First-principles data

Formula, Symmetry, Theory, Remark, Energy relative to the WC-type phase [meV atom⁻¹]
orthorhombic WN, Pnma, hybrid DFT (HSE06), doubtful: it includes the strain energy of another functional's geometry, -135.7
cubic MoP, Fm-3m, hybrid DFT (HSE06), doubtful: it includes the strain energy of another functional's geometry, 828.2